DFT results

* GaEt3 adsorbed on Mo(110), with half a layer of O in threefold hollows (2×1), coverage 0.89 per nm², reacted: split into GaC4H10 (on O) and C2H5 (on Mo), 1 Ga-C bond opened: rev-vdW-DF2 (remark: not checked against measurements; other products may be lower) reactive adsorption energy relative to the gas-phase molecule (negative = exothermic) -1.80 eV
* WF₆ adsorbed on non-crystalline SiO₂ after drying, with strained, exposed Si atoms and 1.4 free OH per square nanometre, coverage 0.69 per nm², reacted: split into WF5 (on O) and F (on Si), 1 W-F bond opened: rev-vdW-DF2//r2SCAN+rVV10 (remark: the same calculation in r2SCAN+rVV10 missed its lab check; one small patch, and a learned potential made the glass; the surface is metastable, as it has a lower form; other products may be lower) reactive adsorption energy relative to the gas-phase molecule (negative = exothermic) -3.15 eV
* SiMe3(NMe2) adsorbed on bare β-Si3N4(0001), coverage 0.67 per nm², reacted: split into SiC4H11N (on N and Si), H (on N) and CH3 (on Si), 1 Si-C and 1 C-H bonds opened: ωB97M-V//r2SCAN+rVV10 (remark: not checked against measurements; the surface is metastable, as it has a lower form; other products may be lower) reactive adsorption energy relative to the gas-phase molecule (negative = exothermic) -5.75 eV
* TiCl₄ adsorbed on bare θ-TaN(0001), ending in Ta, coverage 1.12 per nm², reacted: split into TiCl2 (on Ta) and 2 × Cl (on Ta), 2 Ti-Cl bonds opened: r2SCAN+rVV10 (remark: this method missed its lab check; the surface is metastable, as it has a lower form; other products may be lower) reactive adsorption energy relative to the gas-phase molecule (negative = exothermic) -5.58 eV
* W(NtBu)2(NMe2)2 adsorbed on bare Ru(0001), coverage 0.63 per nm², reacted: split into WC10H24N3 (on Ru) and C2H6N (on Ru), 1 W-N bond opened: vdW-DF2 (remark: the same calculation in r2SCAN+rVV10 missed its lab check; other products may be lower) reactive adsorption energy relative to the gas-phase molecule (negative = exothermic) -1.64 eV
* hexafluoroacetylacetone (enol) adsorbed on Si(100)-(2×1), with one OH and one H on each dimer, and every OH on the same side of the row, coverage 0.85 per nm², reacted: 1 of its O on 1 Si, 1 of its C on 1 Si, inserted into a surface bond, and in the adsorbate 1 O-H bond opened and 1 O-H bond formed, and in the surface 1 Si-Si bond opened: rev-vdW-DF2//r2SCAN+rVV10 (remark: not checked against measurements; other products may be lower) reactive adsorption energy relative to the gas-phase molecule (negative = exothermic) -1.29 eV
* hexafluoroacetylacetone (enol) adsorbed on fluorinated wurtzite ZnO(10-10), with 11.9 F per nm², coverage 0.75 per nm², reacted: split into C5HO2F6 (on Zn) and H (on O), 1 O-H bond opened: HSE06-D3//r2SCAN+rVV10 (remark: not checked against measurements; the surface is metastable, as it has a lower form; other products may be lower) reactive adsorption energy relative to the gas-phase molecule (negative = exothermic) -0.93 eV
* SiH₃(NiPr₂) adsorbed on the clean m-HfO₂(1̄11) surface, coverage 0.76 per nm², reacted: split into SiC6H16N (on O) and H (on Hf), 1 Si-H bond opened: ωB97M-V//r2SCAN+rVV10 (remark: not checked against measurements; other products may be lower) reactive adsorption energy relative to the gas-phase molecule (negative = exothermic) -2.08 eV
* HBr adsorbate on a hydroxylated α-Al₂O₃(0001) surface with a bridging OH coverage of 15.3 per nm², coverage 0.73 per nm², reacted: split into Br (unbound) and H (on O), 1 Br-H bond opened: r2SCAN+rVV10 (remark: not checked against measurements; other products may be lower) reactive adsorption energy relative to the gas-phase molecule (negative = exothermic) -1.19 eV
* HCOOH on clean TiN(100), coverage 0.86 per nm², reacted: split into CHO2 (on Ti) and H (on N), 1 O-H bond opened: vdW-DF2 (remark: the same calculation in r2SCAN+rVV10 missed its lab check; other products may be lower) reactive adsorption energy relative to the gas-phase molecule (negative = exothermic) -1.71 eV
* adsorbed SF₆ on the Si₀.₅Ge₀.₅(100)-2×1 surface with singly H-terminated dimers (one H per dimer atom), coverage 0.82 per nm², reacted: split into SF4 (unbound) and 2 × F (on Si), 2 S-F bonds opened: HSE06-D3//r2SCAN+rVV10 (remark: not checked against measurements; one random arrangement of the alloy; other products may be lower) reactive adsorption energy relative to the gas-phase molecule (negative = exothermic) -3.54 eV
* HBr on bare C-type (bixbyite) In₂O₃(111), coverage 0.56 per nm², reacted: split into Br (on In) and H (on O), 1 Br-H bond opened: RPBE-D3//r2SCAN+rVV10 (remark: not checked against measurements; other products may be lower) reactive adsorption energy relative to the gas-phase molecule (negative = exothermic) -2.54 eV
* hexafluoroacetylacetone (enol) adsorbed on bare amorphous InGaZnO4, coverage 0.86 per nm², reacted: split into C5HO2F6 (on In and Zn) and H (on O), 1 O-H bond opened: ωB97M-V//r2SCAN+rVV10 (remark: not checked against measurements; one small patch, and a learned potential made the glass; other products may be lower) reactive adsorption energy relative to the gas-phase molecule (negative = exothermic) -2.68 eV
* ClF3 adsorbed on bare rutile TiO2(110), coverage 0.87 per nm², reacted: split into F2Cl (on O) and F (on Ti), 1 Cl-F bond opened: ωB97M-V//r2SCAN+rVV10 (remark: not checked against measurements; depends on the slab's thickness; other products may be lower) reactive adsorption energy relative to the gas-phase molecule (negative = exothermic) -1.84 eV